DFT results

HSE12 gives Cd2Si2SbAs3 (C2) (remark: doubtful: it includes the strain energy of another functional's geometry) an energy of mixing from CdSiAs2 and CdSiSb2 in the I-42d structure of 16.37 meV/atom.